Calculated properties

optB88-vdW//rev-vdW-DF2 run on chain-C6 adsorbed on Al/Ir-terminated IrAl(110), chain-C6: a chain of bare carbon atoms (remark: the same calculation in rev-vdW-DF2 missed its lab check) finished: formation energy (against CH4(g) and H2(g)) = 11.49 eV
HISS run on F_O in a-InGaZnO4, at an O site originally bonded to Ga at 2.02 Å, In at 2.11 Å, In at 2.16 Å, In at 2.29 Å, Fermi level at the conduction band minimum, against ½F2 and ½O2 (remark: a learned potential made the glass; not checked against measurements; one site in one model) finished: formation energy (charge +1) = -0.64 eV, formation energy (charge -1) = 1.97 eV
RPBE//rev-vdW-DF2 run on H adatom on Ru(0001) precovered with 12.6 O atoms per nm², 1.59 nm² cell (remark: the same calculation in rev-vdW-DF2 missed its lab check on clean surfaces) finished: formation energy (against H2(g)) = 0.06 eV
RPBE//rev-vdW-DF2 run on CH3C(CH)NCCH2 surface species on a CoSi2(111) slab with silicon termination (remark: the same calculation in rev-vdW-DF2 missed its lab check) finished: formation energy (against CH4(g), NH3(g) and H2(g)) = 7.29 eV
rev-vdW-DF2 run on cyclic surface species [CCHCHCHCH] on the Al termination of RuAl(100) (remark: this method missed its lab check) finished: formation energy (against CH4(g) and H2(g)) = 5.32 eV
RPBE//rev-vdW-DF2 run on SiHBr(ads) on the mixed Si–Ti termination of C54-TiSi2(131) (unit cell edges a < b < c) (remark: the same calculation in rev-vdW-DF2 missed its lab check; some starts fell apart, so it may be short-lived) finished: formation energy (against SiH4(g), HBr(g) and H2(g)) = -1.75 eV
RPBE//rev-vdW-DF2 run on cyclo[CCHCHCHCHCH] adsorbed on Al-terminated γ-TiAl(110) (remark: the same calculation in rev-vdW-DF2 missed its lab check) finished: formation energy (against CH4(g) and H2(g)) = 7.95 eV
r2SCAN+rVV10//rev-vdW-DF2 run on adsorbed OH on Ir(111) (remark: the same calculation in rev-vdW-DF2 missed its lab check) finished: formation energy (against H2O(g) and H2(g)) = 0.10 eV
r2SCAN+rVV10//rev-vdW-DF2 run on SiCl2CH3 adsorbed on the Si-terminated HfSi(210) surface (b < c < a) (remark: the same calculation in rev-vdW-DF2 missed its lab check) finished: formation energy (against CH4(g), SiH4(g), HCl(g) and H2(g)) = -3.21 eV
DD-PBE0 run on N on O's site in amorphous Ga-Zn oxide (Ga:Zn = 1:2), at an O site originally bonded to Ga at 1.92 Å, Zn at 1.96 Å, Zn at 1.99 Å, Zn at 2.09 Å, Fermi level at the conduction band minimum, against ½N2 and ½O2 (remark: a learned potential made the glass; not checked against measurements, and a related check on crystals missed; one site in one model) finished: formation energy (charge +1) = 6.41 eV, formation energy (charge -1) = 2.58 eV
r2SCAN+rVV10//rev-vdW-DF2 run on CN adsorbed on HfN(100) exposing both Hf and N atoms (remark: the same calculation in rev-vdW-DF2 missed its lab check; the program warned about an electronic state) finished: formation energy (against CH4(g), NH3(g) and H2(g)) = 1.41 eV
HSE06 (relaxed in HSE06) run on O_i in a-In-Zn-O (In:Zn = 5:1), at a site where it rests at charge 0 as a peroxide ion, with O bonded to In at 2.16 Å, In at 2.24 Å, and O bonded to In at 2.16 Å, In at 2.28 Å, Fermi level at the conduction band minimum, against ½O2 (remark: a learned potential made the glass; not checked against measurements, and a related check on crystals missed; one site in one model; includes a lasting rearrangement of the glass) finished: formation energy (charge -1) = 0.62 eV, formation energy (charge -2) = -0.17 eV